Crystal	Symmetry	Theory	Remark	Formation energy [eV/atom]
Co5Fe	Cmmm, #65	DFT-PBEsol	-	0.0
Ti2FeSi2	P4/mbm, #127	DFT-r2SCAN	doubtful	-0.7
InPtTi	P63/mmc, #194	DFT (LDA)	-	-0.6
Ni3Pt5Co2	C2/m, #12	DFT-PBEsol	-	-0.1
Nb5Se2	I4/mmm, #139	optB88-vdW	-	-0.4
Hf4CuAg3Ge8	I-42m	BEEF-vdW	doubtful: it includes the strain energy of another functional's geometry	-0.2
NbLa2KO6	R3, #146	WC	-	-3.0
PdCo2La6	P-31c, #163	DFT-r2SCAN	-	-0.1